First-principles data

We ran DFT-PBEsol on Pd5SbGe (P4/mmm) and found that its calculated band gap is 0.00 eV.
We ran HISS on NbPt (P4/mmm) (on the lattice of NbRh) and found that its calculated band gap is 0.00 eV. In the lab, unstrained NbPt (phase not stated) shows a band gap of 0 eV (a metal, no gap).
We ran DFT (r2SCAN) on orthorhombic In₂Al₂N₃P (Pmm2) (at the lattice parameters of Ga₂Al₂N₃P) and found that its calculated band gap is 0.42 eV.
When trigonal Hg₃Se₂Te (P3m1) (at the lattice parameters of Cd₃Se₂Te) is calculated with PBEsol+D3, the calculated band gap is 0.00 eV.
We ran hybrid DFT (HSE06) on trigonal ordered Zr₀.₅Ti₀.₅SnC₂ (P3m1) and found that its calculated band gap is 1.80 eV.
We ran DD-r²SCANH on rhombohedral LiAgCaPbBr₆ (R3) and found that its calculated band gap is 5.45 eV.
When AlBAsSb (Pmm2) (+3% uniaxial strain along [001]) is calculated with DFT (r2SCAN), the calculated band gap is 0.00 eV.
When Cu2O (Pn-3m) (+3% biaxial strain in the (110) plane, other dimensions held) is calculated with hybrid DFT (HSE06), the calculated band gap is 1.87 eV. Experimentally, unstrained Cu2O (Pn-3m) has a band gap of 2.17 eV (0 K, direct).
When monoclinic MoOBr₂I₂ (C2/m) is calculated with hybrid DFT (HSE06), the calculated band gap is 0.00 eV.
When rhombohedral ordered CuGeS₀.₅Te₁.₅ (R3m) is calculated with MN12-SX, the calculated band gap is 0.00 eV.
When chalcopyrite cadmium tin arsenide (uniaxial strain ∥ [110]: +1%) is calculated with DFT (r2SCAN), the calculated band gap is 0.00 eV. Experiment gives unstrained CdSnAs2 (chalcopyrite, I-42d) a band gap of 0.26 eV.
We ran hybrid DFT (HSE06) on trigonal Al₂NP (P3m1) (+0.5% biaxial strain parallel to (0001)) and found that its calculated band gap is 0.71 eV.
We ran hybrid DFT (HSE06) on Ti2WAl5 (Pmmm) and found that its calculated band gap is 0.00 eV.
We ran hybrid DFT (HSE06) on SiO2 (Ibam) (-3.6% biaxial strain in the (010) plane, other dimensions held) and found that its calculated band gap is 7.80 eV. Experiment gives unstrained SiO2 (phase not stated) a band gap of 9.0 eV (300 K).
We ran r²SCAN+D3(BJ) on Hg3Ga3Te2SeI3 (P31m) and found that its calculated band gap is 1.18 eV.
We ran DFT-PBEsol on tetragonal Ti₃Zn (I4/mmm) and found that its calculated band gap is 0.00 eV.